Relaxed structures from a DFT study of the reaction NH3(g) + Cl* → NH2* + HCl(g) (exchange with a surface group; the molecule's H atom bonds to the surface group's Cl atom, and the rest of the molecule stays on the surface) at a surface Al atom on otherwise clean AlN(10-10); a neighbouring N bears H

They can include metastable forms, forms that only their symmetry keeps from distorting, and reference structures, such as a clean host or a free molecule. Many lattices were held, and may come from another functional. Learned potentials proposed many of the starting structures, and made any amorphous part.

A slab (48 Al, 1 Cl, 17 H and 48 N atoms), relaxed in r2SCAN+rVV10 with the first 48 atoms held:
114
Lattice="12.4152 0 0 0 9.9456 0 0 0 25" pbc="T T F"
H 0 4.48 6
H 3.104 4.48 6
H 6.208 4.48 6
H 9.311 4.48 6
H 0 9.453 6
H 3.104 9.453 6
H 6.208 9.453 6
H 9.311 9.453 6
H 0 2.213 6.542
H 3.104 2.213 6.542
H 6.208 2.213 6.542
H 9.311 2.213 6.542
H 0 7.186 6.542
H 3.104 7.186 6.542
H 6.208 7.186 6.542
H 9.311 7.186 6.542
Al 0 0 7.501
Al 3.104 0 7.501
Al 6.208 0 7.501
Al 9.311 0 7.501
N 0 1.898 7.501
N 3.104 1.898 7.501
N 6.208 1.898 7.501
N 9.311 1.898 7.501
Al 0 4.973 7.501
Al 3.104 4.973 7.501
Al 6.208 4.973 7.501
Al 9.311 4.973 7.501
N 0 6.871 7.501
N 3.104 6.871 7.501
N 6.208 6.871 7.501
N 9.311 6.871 7.501
Al 1.552 2.486 8.397
Al 4.656 2.486 8.397
Al 7.76 2.486 8.397
Al 10.863 2.486 8.397
N 1.552 4.385 8.397
N 4.656 4.385 8.397
N 7.76 4.385 8.397
N 10.863 4.385 8.397
Al 1.552 7.459 8.397
Al 4.656 7.459 8.397
Al 7.76 7.459 8.397
Al 10.863 7.459 8.397
N 1.552 9.357 8.397
N 4.656 9.357 8.397
N 7.76 9.357 8.397
N 10.863 9.357 8.397
N 1.557 1.879 10.179
N 4.656 1.872 10.169
N 7.754 1.879 10.18
N 10.863 1.876 10.181
Al 1.551 4.93 10.194
Al 4.656 4.939 10.185
Al 7.76 4.93 10.194
Al 10.864 4.933 10.199
N 1.552 6.841 10.177
N 4.656 6.847 10.178
N 7.759 6.841 10.177
N 10.863 6.844 10.178
Al 1.549 9.915 10.193
Al 4.656 9.913 10.193
Al 7.762 9.915 10.193
Al 10.863 9.91 10.196
Al -0.001 7.452 11.046
Al 3.1 7.462 11.035
Al 6.211 7.462 11.036
Al 9.312 7.451 11.046
Al 0.005 2.477 11.052
Al 3.119 2.464 11.067
Al 6.191 2.464 11.068
Al 9.307 2.477 11.052
N 0.003 4.363 11.09
N 3.117 4.358 11.085
N 6.195 4.358 11.085
N 9.308 4.363 11.09
N -0.001 9.337 11.083
N 3.1 9.34 11.075
N 6.211 9.341 11.076
N 9.312 9.336 11.083
N 0.004 1.85 12.887
N 3.118 1.868 12.875
N 6.192 1.868 12.877
N 9.307 1.85 12.887
Al 3.06 4.919 12.9
Al 6.251 4.919 12.9
N 0.002 6.816 12.879
N 3.105 6.81 12.874
N 6.206 6.81 12.874
N 9.309 6.816 12.879
Al 3.097 9.915 12.945
Al 6.214 9.916 12.945
Al 0 4.916 12.964
Al 9.311 4.916 12.963
Al -0.001 9.895 12.955
Al 9.312 9.895 12.955
Al 1.568 2.575 13.54
Al 7.744 2.575 13.54
Al 10.863 2.586 13.527
Al 1.553 7.565 13.517
Al 4.656 7.59 13.473
Al 7.758 7.565 13.517
Al 10.863 7.559 13.52
N 1.558 4.335 13.73
N 4.655 4.334 13.709
N 7.753 4.335 13.731
N 10.863 4.336 13.729
N 1.554 9.312 13.712
N 4.656 9.322 13.672
N 7.757 9.312 13.711
N 10.863 9.309 13.719
Al 4.654 2.427 13.798
H 4.655 4.589 14.7
Cl 4.641 2.05 15.903

A slab (48 Al, 1 Cl, 20 H and 49 N atoms), relaxed in r2SCAN+rVV10 with the first 48 atoms held:
118
Lattice="12.4152 0 0 0 9.9456 0 0 0 25" pbc="T T F"
H 0 4.48 6
H 3.104 4.48 6
H 6.208 4.48 6
H 9.311 4.48 6
H 0 9.453 6
H 3.104 9.453 6
H 6.208 9.453 6
H 9.311 9.453 6
H 0 2.213 6.542
H 3.104 2.213 6.542
H 6.208 2.213 6.542
H 9.311 2.213 6.542
H 0 7.186 6.542
H 3.104 7.186 6.542
H 6.208 7.186 6.542
H 9.311 7.186 6.542
Al 0 0 7.501
Al 3.104 0 7.501
Al 6.208 0 7.501
Al 9.311 0 7.501
N 0 1.898 7.501
N 3.104 1.898 7.501
N 6.208 1.898 7.501
N 9.311 1.898 7.501
Al 0 4.973 7.501
Al 3.104 4.973 7.501
Al 6.208 4.973 7.501
Al 9.311 4.973 7.501
N 0 6.871 7.501
N 3.104 6.871 7.501
N 6.208 6.871 7.501
N 9.311 6.871 7.501
Al 1.552 2.486 8.397
Al 4.656 2.486 8.397
Al 7.76 2.486 8.397
Al 10.863 2.486 8.397
N 1.552 4.385 8.397
N 4.656 4.385 8.397
N 7.76 4.385 8.397
N 10.863 4.385 8.397
Al 1.552 7.459 8.397
Al 4.656 7.459 8.397
Al 7.76 7.459 8.397
Al 10.863 7.459 8.397
N 1.552 9.357 8.397
N 4.656 9.357 8.397
N 7.76 9.357 8.397
N 10.863 9.357 8.397
N 1.556 1.878 10.178
N 4.656 1.871 10.169
N 7.756 1.878 10.178
N 10.863 1.876 10.182
Al 1.553 4.935 10.193
Al 4.656 4.942 10.184
Al 7.758 4.935 10.193
Al 10.863 4.932 10.2
N 1.56 6.844 10.181
N 4.656 6.845 10.174
N 7.752 6.844 10.181
N 10.863 6.843 10.175
Al 1.55 9.913 10.191
Al 4.656 9.91 10.193
Al 7.761 9.913 10.191
Al 10.863 9.91 10.197
Al 0.005 2.477 11.048
Al 9.306 2.477 11.048
Al 0.002 7.451 11.037
Al 9.31 7.451 11.037
Al 3.119 2.464 11.063
Al 6.193 2.464 11.063
N 0.004 4.363 11.093
N 3.116 4.358 11.085
N 6.196 4.358 11.085
N 9.307 4.363 11.093
Al 3.118 7.461 11.057
Al 6.194 7.461 11.057
N 0 9.337 11.088
N 3.097 9.34 11.07
N 6.215 9.34 11.07
N 9.312 9.337 11.088
N 0.005 1.852 12.887
N 3.111 1.865 12.871
N 6.2 1.865 12.871
N 9.306 1.852 12.887
Al 3.061 4.933 12.895
Al 6.25 4.933 12.895
N 3.118 6.819 12.883
N 6.193 6.819 12.883
N 9.313 6.817 12.87
N 12.414 6.817 12.87
Al 3.108 9.907 12.931
Al 6.203 9.907 12.931
Al 0.001 4.919 12.964
Al 9.31 4.919 12.964
Al 0.003 9.896 12.96
Al 9.308 9.897 12.96
Al 1.568 2.584 13.529
Al 7.743 2.583 13.53
Al 10.863 2.589 13.522
Al 1.556 7.564 13.485
Al 7.756 7.564 13.486
Al 10.863 7.565 13.508
N 1.561 4.343 13.741
N 4.656 4.316 13.694
N 7.75 4.343 13.741
N 10.863 4.339 13.734
Al 4.656 7.564 13.66
N 1.56 9.309 13.721
N 4.656 9.34 13.66
N 7.752 9.31 13.721
N 10.863 9.313 13.726
Al 4.656 2.406 13.775
H 4.656 4.543 14.689
N 4.65 7.229 15.644
Cl 4.655 2.095 15.917
H 5.463 7.73 16.004
H 3.852 7.758 15.996
H 4.633 6.304 16.069

A slab (48 Al, 1 Cl, 20 H and 49 N atoms), relaxed in r2SCAN+rVV10 with the first 48 atoms held:
118
Lattice="12.4152 0 0 0 9.9456 0 0 0 25" pbc="T T F"
H 0 4.48 6
H 3.104 4.48 6
H 6.208 4.48 6
H 9.311 4.48 6
H 0 9.453 6
H 3.104 9.453 6
H 6.208 9.453 6
H 9.311 9.453 6
H 0 2.213 6.542
H 3.104 2.213 6.542
H 6.208 2.213 6.542
H 9.311 2.213 6.542
H 0 7.186 6.542
H 3.104 7.186 6.542
H 6.208 7.186 6.542
H 9.311 7.186 6.542
Al 0 0 7.501
Al 3.104 0 7.501
Al 6.208 0 7.501
Al 9.311 0 7.501
N 0 1.898 7.501
N 3.104 1.898 7.501
N 6.208 1.898 7.501
N 9.311 1.898 7.501
Al 0 4.973 7.501
Al 3.104 4.973 7.501
Al 6.208 4.973 7.501
Al 9.311 4.973 7.501
N 0 6.871 7.501
N 3.104 6.871 7.501
N 6.208 6.871 7.501
N 9.311 6.871 7.501
Al 1.552 2.486 8.397
Al 4.656 2.486 8.397
Al 7.76 2.486 8.397
Al 10.863 2.486 8.397
N 1.552 4.385 8.397
N 4.656 4.385 8.397
N 7.76 4.385 8.397
N 10.863 4.385 8.397
Al 1.552 7.459 8.397
Al 4.656 7.459 8.397
Al 7.76 7.459 8.397
Al 10.863 7.459 8.397
N 1.552 9.357 8.397
N 4.656 9.357 8.397
N 7.76 9.357 8.397
N 10.863 9.357 8.397
N 1.552 1.874 10.174
N 4.656 1.871 10.168
N 7.76 1.874 10.174
N 10.863 1.873 10.175
Al 1.555 4.941 10.195
Al 4.656 4.946 10.187
Al 7.756 4.941 10.195
Al 10.863 4.936 10.2
N 1.564 6.847 10.183
N 4.656 6.844 10.172
N 7.748 6.847 10.183
N 10.863 6.845 10.179
Al 1.552 9.905 10.193
Al 4.656 9.905 10.192
Al 7.759 9.905 10.193
Al 10.863 9.906 10.196
Al 0 2.479 11.037
Al 3.109 2.47 11.038
Al 6.202 2.47 11.038
Al 9.311 2.479 11.037
Al 0.007 7.448 11.044
Al 9.305 7.448 11.044
N 0.005 4.365 11.094
N 3.115 4.359 11.093
N 6.196 4.359 11.093
N 9.307 4.365 11.094
Al 3.128 7.454 11.079
Al 6.184 7.454 11.079
N 0 9.335 11.086
N 3.103 9.338 11.074
N 6.209 9.338 11.073
N 9.312 9.334 11.086
N 9.314 1.849 12.869
N 12.413 1.849 12.869
N 3.1 1.853 12.85
N 6.212 1.853 12.85
Al 3.068 4.955 12.914
Al 6.243 4.955 12.913
N 0.004 6.823 12.884
N 3.127 6.836 12.892
N 6.185 6.836 12.892
N 9.308 6.822 12.884
Al 3.114 9.881 12.931
Al 6.197 9.881 12.93
Al 0.002 4.924 12.968
Al 9.309 4.924 12.968
Al 0.003 9.894 12.954
Al 9.309 9.894 12.953
Al 1.553 2.583 13.495
Al 7.758 2.583 13.495
Al 10.863 2.59 13.511
Al 1.569 7.57 13.507
Al 7.743 7.57 13.506
Al 10.863 7.569 13.513
Al 4.656 2.442 13.605
N 1.564 4.332 13.738
N 4.656 4.282 13.731
N 7.748 4.332 13.739
N 10.863 4.339 13.735
N 1.557 9.322 13.722
N 7.755 9.323 13.721
N 10.863 9.319 13.726
N 4.656 9.364 13.721
Al 4.657 7.542 13.853
H 4.654 4.786 14.639
N 4.662 6.658 15.487
Cl 4.652 1.572 15.85
H 3.867 6.826 16.096
H 5.478 6.798 16.076
H 4.652 2.704 16.494

A slab (48 Al, 1 Cl, 20 H and 49 N atoms), relaxed in r2SCAN+rVV10 with the first 48 atoms held:
118
Lattice="12.4152 0 0 0 9.9456 0 0 0 25" pbc="T T F"
H 0 4.48 6
H 3.104 4.48 6
H 6.208 4.48 6
H 9.311 4.48 6
H 0 9.453 6
H 3.104 9.453 6
H 6.208 9.453 6
H 9.311 9.453 6
H 0 2.213 6.542
H 3.104 2.213 6.542
H 6.208 2.213 6.542
H 9.311 2.213 6.542
H 0 7.186 6.542
H 3.104 7.186 6.542
H 6.208 7.186 6.542
H 9.311 7.186 6.542
Al 0 0 7.501
Al 3.104 0 7.501
Al 6.208 0 7.501
Al 9.311 0 7.501
N 0 1.898 7.501
N 3.104 1.898 7.501
N 6.208 1.898 7.501
N 9.311 1.898 7.501
Al 0 4.973 7.501
Al 3.104 4.973 7.501
Al 6.208 4.973 7.501
Al 9.311 4.973 7.501
N 0 6.871 7.501
N 3.104 6.871 7.501
N 6.208 6.871 7.501
N 9.311 6.871 7.501
Al 1.552 2.486 8.397
Al 4.656 2.486 8.397
Al 7.76 2.486 8.397
Al 10.863 2.486 8.397
N 1.552 4.385 8.397
N 4.656 4.385 8.397
N 7.76 4.385 8.397
N 10.863 4.385 8.397
Al 1.552 7.459 8.397
Al 4.656 7.459 8.397
Al 7.76 7.459 8.397
Al 10.863 7.459 8.397
N 1.552 9.357 8.397
N 4.656 9.357 8.397
N 7.76 9.357 8.397
N 10.863 9.357 8.397
N 1.558 1.878 10.178
N 4.664 1.875 10.175
N 7.752 1.878 10.178
N 10.856 1.878 10.183
Al 1.55 4.93 10.193
Al 4.659 4.936 10.185
Al 7.76 4.927 10.194
Al 10.861 4.93 10.199
N 1.552 6.842 10.177
N 4.655 6.846 10.175
N 7.758 6.84 10.175
N 10.865 6.843 10.175
Al 1.549 9.915 10.193
Al 4.659 9.918 10.193
Al 7.762 9.92 10.19
Al 10.861 9.915 10.195
Al 0.002 2.476 11.045
Al 9.312 7.446 11.039
Al 3.101 7.462 11.031
Al 6.21 7.458 11.03
Al 12.414 7.452 11.042
Al 3.122 2.464 11.06
Al 6.207 2.464 11.095
Al 9.291 2.477 11.071
N 0.003 4.363 11.091
N 3.116 4.359 11.084
N 6.195 4.359 11.084
N 9.308 4.365 11.089
N 3.102 9.341 11.078
N 6.215 9.339 11.08
N 9.308 9.332 11.083
N 12.413 9.337 11.086
N 0.007 1.851 12.88
N 3.113 1.868 12.87
N 6.206 1.878 12.902
N 9.296 1.856 12.886
Al 3.06 4.925 12.895
Al 6.266 4.913 12.897
N 0.002 6.82 12.876
N 3.106 6.816 12.871
N 6.201 6.813 12.864
N 9.315 6.818 12.869
Al 3.098 9.917 12.946
Al 6.216 9.926 12.935
Al 9.313 9.904 12.94
Al 9.299 4.91 12.962
Al 12.412 4.918 12.963
Al 12.413 9.898 12.957
Al 1.564 2.583 13.53
Al 10.857 2.587 13.497
Al 7.759 7.546 13.506
Al 1.553 7.568 13.511
Al 4.658 7.598 13.463
Al 10.862 7.563 13.51
Al 7.756 2.557 13.739
N 1.559 4.341 13.731
N 4.655 4.338 13.704
N 10.861 4.337 13.731
N 7.754 4.358 13.742
N 1.553 9.315 13.717
N 4.661 9.33 13.684
N 7.76 9.299 13.736
N 10.858 9.314 13.728
Al 4.651 2.435 13.769
H 4.651 4.602 14.692
H 7.811 0.652 15.233
N 7.753 1.661 15.492
Cl 4.514 2.084 15.914
H 6.862 1.803 15.979
H 8.504 1.898 16.133

A slab (48 Al, 1 Cl, 20 H and 49 N atoms), relaxed in r2SCAN+rVV10 with the first 48 atoms held:
118
Lattice="12.4152 0 0 0 9.9456 0 0 0 25" pbc="T T F"
H 0 4.48 6
H 3.104 4.48 6
H 6.208 4.48 6
H 9.311 4.48 6
H 0 9.453 6
H 3.104 9.453 6
H 6.208 9.453 6
H 9.311 9.453 6
H 0 2.213 6.542
H 3.104 2.213 6.542
H 6.208 2.213 6.542
H 9.311 2.213 6.542
H 0 7.186 6.542
H 3.104 7.186 6.542
H 6.208 7.186 6.542
H 9.311 7.186 6.542
Al 0 0 7.501
Al 3.104 0 7.501
Al 6.208 0 7.501
Al 9.311 0 7.501
N 0 1.898 7.501
N 3.104 1.898 7.501
N 6.208 1.898 7.501
N 9.311 1.898 7.501
Al 0 4.973 7.501
Al 3.104 4.973 7.501
Al 6.208 4.973 7.501
Al 9.311 4.973 7.501
N 0 6.871 7.501
N 3.104 6.871 7.501
N 6.208 6.871 7.501
N 9.311 6.871 7.501
Al 1.552 2.486 8.397
Al 4.656 2.486 8.397
Al 7.76 2.486 8.397
Al 10.863 2.486 8.397
N 1.552 4.385 8.397
N 4.656 4.385 8.397
N 7.76 4.385 8.397
N 10.863 4.385 8.397
Al 1.552 7.459 8.397
Al 4.656 7.459 8.397
Al 7.76 7.459 8.397
Al 10.863 7.459 8.397
N 1.552 9.357 8.397
N 4.656 9.357 8.397
N 7.76 9.357 8.397
N 10.863 9.357 8.397
N 1.556 1.878 10.178
N 4.656 1.871 10.169
N 7.755 1.878 10.179
N 10.863 1.876 10.181
Al 1.553 4.934 10.193
Al 4.656 4.941 10.184
Al 7.758 4.934 10.193
Al 10.864 4.933 10.2
N 1.559 6.844 10.18
N 4.656 6.844 10.174
N 7.752 6.844 10.18
N 10.863 6.843 10.175
Al 1.551 9.913 10.192
Al 4.656 9.91 10.193
Al 7.76 9.913 10.192
Al 10.863 9.91 10.196
Al 0.006 2.477 11.048
Al 9.306 2.477 11.048
Al 0.002 7.451 11.037
Al 9.31 7.451 11.037
Al 3.119 2.462 11.064
Al 6.192 2.462 11.064
N 0.004 4.363 11.094
N 3.116 4.356 11.085
N 6.196 4.356 11.085
N 9.307 4.363 11.094
Al 3.117 7.46 11.055
Al 6.194 7.461 11.055
N -0.001 9.337 11.086
N 3.098 9.34 11.072
N 6.213 9.341 11.072
N 9.312 9.337 11.086
N 0.005 1.853 12.886
N 3.114 1.864 12.871
N 6.196 1.864 12.874
N 9.306 1.853 12.886
Al 3.06 4.931 12.893
Al 6.251 4.931 12.893
N 3.114 6.816 12.879
N 6.198 6.816 12.878
N 9.313 6.817 12.871
N 12.413 6.818 12.871
Al 3.111 9.904 12.936
Al 6.2 9.904 12.936
Al 0.001 4.919 12.965
Al 9.311 4.919 12.965
Al 0.002 9.897 12.958
Al 9.309 9.898 12.957
Al 1.569 2.58 13.531
Al 7.742 2.58 13.53
Al 10.863 2.589 13.521
Al 1.555 7.568 13.485
Al 7.756 7.568 13.483
Al 10.863 7.566 13.508
N 1.562 4.34 13.741
N 4.656 4.322 13.698
N 7.75 4.34 13.742
N 10.863 4.339 13.736
Al 4.656 7.551 13.657
N 1.557 9.312 13.718
N 4.656 9.327 13.67
N 7.754 9.313 13.718
N 10.863 9.315 13.725
Al 4.653 2.413 13.778
H 4.655 4.554 14.692
N 4.663 7.094 15.622
Cl 4.633 2.088 15.916
H 3.845 6.604 15.98
H 5.48 6.598 15.974
H 4.668 8.034 16.025

A slab (48 Al, 19 H and 49 N atoms), relaxed in r2SCAN+rVV10 with the first 48 atoms held:
116
Lattice="12.4152 0 0 0 9.9456 0 0 0 25" pbc="T T F"
H 0 4.48 6
H 3.104 4.48 6
H 6.208 4.48 6
H 9.311 4.48 6
H 0 9.453 6
H 3.104 9.453 6
H 6.208 9.453 6
H 9.311 9.453 6
H 0 2.213 6.542
H 3.104 2.213 6.542
H 6.208 2.213 6.542
H 9.311 2.213 6.542
H 0 7.186 6.542
H 3.104 7.186 6.542
H 6.208 7.186 6.542
H 9.311 7.186 6.542
Al 0 0 7.501
Al 3.104 0 7.501
Al 6.208 0 7.501
Al 9.311 0 7.501
N 0 1.898 7.501
N 3.104 1.898 7.501
N 6.208 1.898 7.501
N 9.311 1.898 7.501
Al 0 4.973 7.501
Al 3.104 4.973 7.501
Al 6.208 4.973 7.501
Al 9.311 4.973 7.501
N 0 6.871 7.501
N 3.104 6.871 7.501
N 6.208 6.871 7.501
N 9.311 6.871 7.501
Al 1.552 2.486 8.397
Al 4.656 2.486 8.397
Al 7.76 2.486 8.397
Al 10.863 2.486 8.397
N 1.552 4.385 8.397
N 4.656 4.385 8.397
N 7.76 4.385 8.397
N 10.863 4.385 8.397
Al 1.552 7.459 8.397
Al 4.656 7.459 8.397
Al 7.76 7.459 8.397
Al 10.863 7.459 8.397
N 1.552 9.357 8.397
N 4.656 9.357 8.397
N 7.76 9.357 8.397
N 10.863 9.357 8.397
N 1.549 1.873 10.172
N 4.656 1.872 10.172
N 7.763 1.873 10.172
N 10.863 1.873 10.175
Al 1.554 4.943 10.196
Al 4.656 4.948 10.188
Al 7.757 4.943 10.196
Al 10.864 4.937 10.199
N 1.564 6.847 10.183
N 4.656 6.845 10.173
N 7.747 6.847 10.184
N 10.863 6.845 10.179
Al 1.551 9.903 10.193
Al 4.656 9.903 10.194
Al 7.76 9.903 10.193
Al 10.863 9.906 10.195
Al 3.101 2.471 11.029
Al 6.211 2.471 11.029
Al 9.313 2.479 11.039
Al 12.414 2.479 11.039
Al 0.006 7.449 11.045
Al 9.305 7.448 11.045
N 0.004 4.364 11.091
N 3.117 4.359 11.097
N 6.195 4.358 11.097
N 9.307 4.364 11.091
Al 3.128 7.455 11.082
Al 6.184 7.455 11.081
N 3.101 9.339 11.072
N 6.211 9.339 11.072
N 9.313 9.334 11.083
N 12.414 9.334 11.082
N 6.225 1.848 12.85
N 3.086 1.848 12.85
N 9.316 1.847 12.869
N 12.411 1.847 12.869
Al 3.065 4.958 12.922
Al 6.246 4.957 12.921
N 0.003 6.82 12.883
N 3.129 6.836 12.895
N 6.183 6.836 12.894
N 9.309 6.82 12.883
Al 3.109 9.875 12.933
Al 6.202 9.875 12.934
Al 0 4.924 12.965
Al 9.312 4.924 12.965
Al 0 9.89 12.951
Al 9.311 9.891 12.951
Al 4.656 2.447 13.52
Al 1.545 2.583 13.505
Al 7.767 2.584 13.505
Al 10.864 2.586 13.514
Al 1.568 7.564 13.512
Al 7.744 7.564 13.512
Al 10.864 7.566 13.517
N 1.56 4.332 13.734
N 4.656 4.264 13.745
N 7.752 4.333 13.734
N 10.863 4.335 13.731
N 1.552 9.317 13.715
N 7.76 9.317 13.715
N 10.863 9.316 13.722
N 4.656 9.37 13.703
Al 4.657 7.55 13.863
H 4.654 4.757 14.661
N 4.661 6.649 15.478
H 3.87 6.803 16.097
H 5.479 6.765 16.069
